Formula, Space group, System, Functional, Result
monoclinic MoTaS3Te, P2/m, "Mo-site W (WMo), 1 of 4 replaced", r2SCAN+D3(BJ), DOS near EF (about ±0.4 eV) 0.443 states/eV per atom
Mg2HfZrNi4, Cmmm, -, DFT (PBEsol), cell volume per atom 14.7 Å³ per atom